First-principles data

Compound, System, Functional, Al-C distance (bond that the reaction breaks) [Å], Al-C Mayer bond order (bond that the reaction breaks), H-N distance (bond that the reaction breaks) [Å], H-N Mayer bond order (bond that the reaction breaks), Al-N distance (bond that the reaction forms) [Å], Al-N Mayer bond order (bond that the reaction forms)
reactant complex of the gas-phase protolysis AlH(CH3)2 + HN(CH3)2 → AlH(N(CH3)2)(CH3) + CH4, S = 0, ωB97X-D3(BJ), 1.98, 1.03, 1.02, 0.94, 2.06, 0.49